DFT results

Formula, Symmetry, Functional, Remark, Bulk modulus B [GPa]
orthorhombic HfZrN2, Pmma, DFT-PBEsol, -, 272
tetragonal Sn2Au2Ba, I4/mmm, DFT-HSE06, -, 61
tetragonal Ta2Ge3, I4/mmm, DFT-PBEsol, -, 163
NbGa, Cmcm, DFT-HSE06, -, 170
In3Al2P4Sb, R3m, PET-MAD-S 1.6 (machine-learned potential), -, 64
orthorhombic InMnNO, Pmc2_1, MACE-MPA-0 (machine-learned potential), not the ground state, 100
tetragonal AlGaRu2, P4/mmm, SG4, -, 227
HgCd5S4Te2, R3, DFT-PBEsol, -, 51